First-principles data

Cu2Sb-type AlMnGe, (001) surface plane, slab thickness = 5.8 Å by PBE (remark: doubtful: it includes the strain energy of another functional's geometry) → γ_surf 1.2 J m-2
Ge5STe4 (space group Cm), (010) surface, 8.1 Å film by PBEsol (remark: doubtful: it includes the strain energy of another functional's geometry) → γ_surf 0.3 J m-2
β-Si3N4 (space group P6_3/m, No. 176), (0001) surface plane, slab thickness = 7.3 Å by r2SCAN (remark: doubtful: it includes the strain energy of another functional's geometry) → γ_surf 3.0 J m-2 [expt.: Si3N4 (phase not stated): mean surface energy = 1.8 J/m² (powder, clean, not oxidised)]
GaIn2P3 (space group Imm2, No. 44), (100) surface plane, slab thickness = 4.0 Å by SevenNet-0 (machine-learned potential) → γ_surf 0.5 J m-2
CoCuSn2 (space group P-3m1), (11-20) surface, 6.0 Å film by PET-OMat-S (machine-learned potential) → γ_surf 1.1 J m-2
In3Lu2N5 (space group Immm, No. 71), (010) surface plane, slab thickness = 9.5 Å by PBE → γ_surf 0.9 J m-2
CoAl (space group R-3m), (10-11) surface, 9.3 Å film by CHGNet 0.3.0 (machine-learned potential) → γ_surf 0.9 J m-2
GaInNSb (space group R3m, No. 160), (11-20) surface plane, slab thickness = 7.8 Å by PET-OMat-S (machine-learned potential) → γ_surf 0.2 J m-2
TiHf2C2O (space group I4/mmm, No. 139), (110) surface plane, slab thickness = 6.8 Å by WC (remark: doubtful: it includes the strain energy of another functional's geometry) → γ_surf 1.7 J m-2
OsLiO3 (space group R-3c, No. 167), (11-20) surface plane, slab thickness = 5.1 Å by PBE (remark: doubtful: it includes the strain energy of another functional's geometry) → γ_surf 1.2 J m-2
rock-salt NbC, (001) surface plane, slab thickness = 13.5 Å by MEAM (force field) → γ_surf 2.5 J m-2 [expt.: NbC (Fm-3m): mean surface energy = 2.35 J/m²]
B2 FeV, (110) surface plane, slab thickness = 6.1 Å by PBE → γ_surf 2.5 J m-2